DFT results

hexagonal AuBiO2 (space group P6_3/mmc) was studied in DFT (PBEsol), where its effective mass of electrons equals 0.43 m₀.
Ca2SF2 (space group P-3m1) was studied in TASK, where its effective mass of electrons equals 0.85 m₀.